Calculated properties

Within LAK, Al<sub>6</sub>CoGe<sub>2</sub> in P-6, #174 is found to have a density of states N(E) averaged over approximately E<sub>F</sub> ± 0.4 eV of 0.306 states/eV per atom. Ga<sub>2</sub>NiCo in P4/mmm, #123 (ordered, space group P4/mmm, 11% unlike pairs) was studied in rev-vdW-DF2, where its density of states N(E) averaged over approximately E<sub>F</sub> ± 0.4 eV equals 0.540 states/eV per atom, its spin polarisation of the electronic states near the Fermi level equals 3.03 % and its maximum spin magnetic moment on a single atom equals 0.334 μB. Ta8Co2AlGa in P422 (-3% biaxial strain in the (001) plane) was studied in mBEEF, where its density of states N(E) averaged over approximately E<sub>F</sub> ± 0.4 eV equals 0.756 states/eV per atom. Al<sub>5</sub>Ru<sub>6</sub>W in Cmmm, #65 was studied in optB86b-vdW, where its density of states N(E) averaged over approximately E<sub>F</sub> ± 0.4 eV equals 0.535 states/eV per atom. Within MS-B86bl, Ruddlesden–Popper V<sub>2</sub>Sr<sub>3</sub>O<sub>7</sub> (at 4.5 GPa) is found to have a density of states N(E) averaged over approximately E<sub>F</sub> ± 0.4 eV of 0.326 states/eV per atom, a spin polarisation of the electronic states near the Fermi level of 87.51 % and a maximum spin magnetic moment on a single atom of 1.000 μB. FeMoSrP<sub>2</sub> in I-4m2, #119 (ferromagnetic alignment) was studied in mBEEF, where its density of states N(E) averaged over approximately E<sub>F</sub> ± 0.4 eV equals 0.470 states/eV per atom, its spin polarisation of the electronic states near the Fermi level equals -24.51 % and its maximum spin magnetic moment on a single atom equals 2.294 μB. Within optB88-vdW, Ni<sub>3</sub>GeTe<sub>2</sub> in P6<sub>3</sub>/mmc, #194 is found to have a density of states N(E) averaged over approximately E<sub>F</sub> ± 0.4 eV of 0.587 states/eV per atom. Pd<sub>11</sub>Mn in Immm, #71 (non-spin-polarized) was studied in GGA-PBEsol, where its density of states N(E) averaged over approximately E<sub>F</sub> ± 0.4 eV equals 1.703 states/eV per atom and its energy difference ΔE with respect to the ferromagnetically initialised state equals 1288 meV per Mn atom. Ni<sub>7</sub>Fe<sub>2</sub>Mn<sub>5</sub> in P4/mmm, #123 was studied in GGA-PBEsol, where its density of states N(E) averaged over approximately E<sub>F</sub> ± 0.4 eV equals 0.941 states/eV per atom, its spin polarisation of the electronic states near the Fermi level equals -45.83 % and its maximum spin magnetic moment on a single atom equals 3.442 μB. Co<sub>3</sub>U<sub>2</sub>Si in P6<sub>3</sub>/mmc, #194 ((0001) biaxial strain, ε = +3.6%) was studied in GGA-PBEsol, where its density of states N(E) averaged over approximately E<sub>F</sub> ± 0.4 eV equals 1.647 states/eV per atom, its spin polarisation of the electronic states near the Fermi level equals 11.16 %, its maximum spin magnetic moment on a single atom equals 0.456 μB, its E<sub>strained</sub> − E<sub>unstrained</sub> equals 33.76 meV/atom and its half-trace of the in-plane stress tensor (compression negative) equals 10.28 GPa. AlNiCoTi in F-43m, #216 was studied in WC, where its density of states N(E) averaged over approximately E<sub>F</sub> ± 0.4 eV equals 0.832 states/eV per atom and its spin polarisation of the electronic states near the Fermi level equals -4.33 %. ordered Ge<sub>0.875</sub>Si<sub>0.125</sub>C in R3m, #160 (at 1.5 GPa) was studied in MS0, where its density of states N(E) averaged over approximately E<sub>F</sub> ± 0.4 eV equals 0.145 states/eV per atom. Within r2SCAN meta-GGA, Ga<sub>2</sub>ZnCo<sub>9</sub> in P4/mmm, #123 (in the Cu<sub>9</sub>ZnGa<sub>2</sub> lattice) is found to have a density of states N(E) averaged over approximately E<sub>F</sub> ± 0.4 eV of 1.096 states/eV per atom, a spin polarisation of the electronic states near the Fermi level of -67.33 % and a maximum spin magnetic moment on a single atom of 1.875 μB. Sn<sub>2</sub>FeBa<sub>3</sub>O<sub>9</sub> in P-3m1, #164 (uniaxially strained by +1.6% along [11-20], zero transverse strain) was studied in GGA-PBEsol, where its density of states N(E) averaged over approximately E<sub>F</sub> ± 0.4 eV equals 0.155 states/eV per atom, its spin polarisation of the electronic states near the Fermi level equals 22.21 %, its maximum spin magnetic moment on a single atom equals 3.174 μB, its E<sub>strained</sub> − E<sub>unstrained</sub> equals 2.469 meV/atom and its applied uniaxial stress (σ > 0 for tension) equals 4.045 GPa. Within r2SCAN meta-GGA, CuCo<sub>3</sub>CaB in P6/mmm, #191 is found to have a density of states N(E) averaged over approximately E<sub>F</sub> ± 0.4 eV of 0.742 states/eV per atom, a spin polarisation of the electronic states near the Fermi level of -59.75 % and a maximum spin magnetic moment on a single atom of 1.083 μB. GaU in Cmmm, #65 (initial space group Cmcm) was studied in GGA-PBEsol (remark: doubtful), where its density of states N(E) averaged over approximately E<sub>F</sub> ± 0.4 eV equals 1.978 states/eV per atom and its maximum spin magnetic moment on a single atom equals 0.910 μB. Within rSCAN, Pt<sub>9</sub>MnTa<sub>2</sub> in P4/mmm, #123 is found to have a density of states N(E) averaged over approximately E<sub>F</sub> ± 0.4 eV of 0.341 states/eV per atom, a spin polarisation of the electronic states near the Fermi level of -1.38 % and a maximum spin magnetic moment on a single atom of 4.259 μB. Within r2SCAN meta-GGA, Ni<sub>2</sub>La<sub>3</sub>S<sub>6</sub> in I4/mmm, #139 (+2.4% biaxial strain in (001), no Poisson relaxation) is found to have a density of states N(E) averaged over approximately E<sub>F</sub> ± 0.4 eV of 0.483 states/eV per atom, an E<sub>strained</sub> − E<sub>unstrained</sub> of 15.55 meV/atom and a half-trace of the in-plane stress tensor (compression negative) of 4.449 GPa. Within N12, Zn<sub>2</sub>MnBa<sub>2</sub>As<sub>2</sub>O<sub>2</sub> in I4/mmm, #139 (non-spin-polarized) is found to have a density of states N(E) averaged over approximately E<sub>F</sub> ± 0.4 eV of 0.621 states/eV per atom. Ta2NbWSe8 in Pmm2 (+4.5% biaxial strain in the (010) plane) was studied in LAK, where its density of states N(E) averaged over approximately E<sub>F</sub> ± 0.4 eV equals 0.534 states/eV per atom. LaNi<sub>2</sub>B<sub>2</sub>C (lanthanum nickel borocarbide) in I4/mmm, #139 (in the UNi<sub>2</sub>B<sub>2</sub>C lattice) was studied in GGA-PBEsol, where its density of states N(E) averaged over approximately E<sub>F</sub> ± 0.4 eV equals 0.441 states/eV per atom and its highest Γ-point phonon frequency of the simulation cell equals 1212 cm-1. Within optB88-vdW, HfPtGe in Pnma (on the lattice of WPtGe) is found to have a density of states N(E) averaged over approximately E<sub>F</sub> ± 0.4 eV of 0.322 states/eV per atom. PtSe<sub>2</sub>O<sub>6</sub>F<sub>2</sub> in P-3, #147 was studied in r²SCAN+rVV10, where its density of states N(E) averaged over approximately E<sub>F</sub> ± 0.4 eV equals 0.359 states/eV per atom. Co<sub>3</sub>Ru<sub>2</sub>Si<sub>10</sub> in R-3m, #166 (at 10 GPa) was studied in vdW-DF-C09, where its density of states N(E) averaged over approximately E<sub>F</sub> ± 0.4 eV equals 0.366 states/eV per atom. Within PBEsol+SOC, MnFe8Pd3 in Pmmm is found to have a density of states N(E) averaged over approximately E<sub>F</sub> ± 0.4 eV of 0.930 states/eV per atom, a maximum spin magnetic moment on a single atom of 3.364 μB and a magnitude of the largest atomic orbital magnetic moment of 0.073 μB. Within GGA-PBEsol, Sb<sub>3</sub>Te<sub>3</sub>O in P6<sub>3</sub>/m, #176 (in the Sb<sub>3</sub>Se<sub>3</sub>O lattice) (remark: doubtful) is found to have a density of states N(E) averaged over approximately E<sub>F</sub> ± 0.4 eV of 0.370 states/eV per atom. ordered Hf<sub>0.75</sub>Zr<sub>0.25</sub>Ru in C2/m, #12 was studied in r2SCAN meta-GGA, where its density of states N(E) averaged over approximately E<sub>F</sub> ± 0.4 eV equals 0.253 states/eV per atom and its ΔE relative to the Pmmm configuration equals -0.061 meV/atom. Within SG4, HfScCu2Si2 in P21/m (+2.4% biaxial strain in the (100) plane) is found to have a density of states N(E) averaged over approximately E<sub>F</sub> ± 0.4 eV of 0.451 states/eV per atom. Within GGA-PBEsol, Ga<sub>12</sub>W in Im-3, #204 is found to have a density of states N(E) averaged over approximately E<sub>F</sub> ± 0.4 eV of 0.318 states/eV per atom. Ru<sub>8</sub>Mn<sub>4</sub>SbAs<sub>3</sub> in Pm-3m, #221 (-2.25% axial strain in the [001] direction) was studied in BEEF-vdW, where its density of states N(E) averaged over approximately E<sub>F</sub> ± 0.4 eV equals 0.610 states/eV per atom, its spin polarisation of the electronic states near the Fermi level equals 80.79 %, its maximum spin magnetic moment on a single atom equals 3.494 μB, its E<sub>strained</sub> − E<sub>unstrained</sub> equals 4.962 meV/atom and its applied uniaxial stress (σ > 0 for tension) equals -5.016 GPa. Nb<sub>2</sub>Y<sub>5</sub>O<sub>12</sub> in C2/m, #12 ((001) biaxial strain, ε = +2%) was studied in r2SCAN meta-GGA, where its density of states N(E) averaged over approximately E<sub>F</sub> ± 0.4 eV equals 0.089 states/eV per atom, its E<sub>strained</sub> − E<sub>unstrained</sub> equals 9.294 meV/atom and its half-trace of the in-plane stress tensor (compression negative) equals 5.637 GPa. PtCr<sub>2</sub>WC in P4/mmm, #123 (+1% biaxial strain in (001), no Poisson relaxation) was studied in PBEsol+SOC, where its density of states N(E) averaged over approximately E<sub>F</sub> ± 0.4 eV equals 0.926 states/eV per atom, its maximum spin magnetic moment on a single atom equals 1.384 μB and its magnitude of the largest atomic orbital magnetic moment equals 0.011 μB.